Calculated properties

RhSiTe [P21/c] by r2SCAN+rVV10 -> crystal density 7.49 g/cm³, E_hull (compound itself excluded from the hull) 10 meV/atom, E_coh 4.92 eV/atom
Yb2ScTaO6 [No. 146] by r²SCAN -> bulk modulus 152 GPa
La4O [No. 156] by r²SCAN -> calculated energy gap 0.00 eV
CeCoGe2 [No. 63] by r²SCAN -> crystal density 7.72 g/cm³, E_hull (compound itself excluded from the hull) -18 meV/atom, E_coh 4.75 eV/atom, DOS at E_F 0.83 per eV per atom